Crystal  Space group  System  Method  Frequency of the lowest Γ-point optical mode (negative values denote imaginary frequencies) [cm^-1]
MoNbN2  #187  -  SevenNet-l3i5 (machine-learned potential)  113.8
1T-hafnium(IV) selenide  -  (0001) biaxial strain, ε = -1.5%  PET-OMat-S+D3(BJ) (machine-learned potential)  88.55
MgZn2O3  I-4m2  +2.4% biaxial strain in the (001) plane  rigid-ion Morse (force field)  150.3
α-trilithium nitride  -  -  PET-OMAD-S+D3(BJ) (machine-learned potential)  -110.1